DFT results

[r2SCAN meta-GGA] Co occupying Si sites at the coincidence-lattice interface of tetragonal MoSi2(110) against Ti-terminated TiN(111), Γ = 1/0.71 atoms/nm², 4:9 interface supercell, twisted by 0.1°, TiN lattice strained 0.9% and 0.6% (remark: not checked against measurements; an idealized interface, with no sites tried inside the TiN; the conductor would break within itself first): energy of segregation to the TiN free surface created by fracture, from a substitutional site in bulk MoSi2 (negative if exothermic) = -0.21 eV